With r²SCAN, we obtain for OsRhPt7Au in Pm, no. 6 a net spin moment of 0.30 Bohr magnetons per atom.
With r²SCAN, we obtain for ZnIr2Se4 in Fd-3m, no. 227 a net spin moment of 0.00 Bohr magnetons per atom.
With r²SCAN+rVV10, we obtain for Rb2Sr6Pd in P-3m1, no. 164 a net spin moment of 0.05 Bohr magnetons per atom.
Calculations on EuSi2F in R-3m with r²SCAN (remark: the magnetic order is undecided) yield a net spin moment of 1.75 Bohr magnetons per atom.
Calculations on Cu6ZnGa in Fm-3m, no. 225 with r²SCAN yield a net spin moment of 0.00 Bohr magnetons per atom.
With r²SCAN, we obtain for KNa2AlH6 in R3 a net spin moment of 0.00 Bohr magnetons per atom.
Calculations on Dy2Tm3Pd2Tl in I-42m, no. 121 with r²SCAN (remark: 4f moments left out; the magnetic order is undecided) yield a net spin moment of 0.08 Bohr magnetons per atom.
Calculations on UMgAl3 in Cmmm, no. 65 with r²SCAN yield a net spin moment of 0.00 Bohr magnetons per atom.
Calculations on Sr4Ca2Se3Cl6 in C2/m with r²SCAN+rVV10 yield a net spin moment of 0.00 Bohr magnetons per atom.
With HSE06+D3, we obtain for PbAsO3Cl in R-3, no. 148 a net spin moment of 0.00 Bohr magnetons per atom.
Calculations on BeInF3 in Pbcm, no. 57 with r²SCAN+rVV10 yield a net spin moment of 0.00 Bohr magnetons per atom.
Calculations on Ba2InN in Cmcm, no. 63 with r²SCAN+rVV10 yield a net spin moment of 0.00 Bohr magnetons per atom.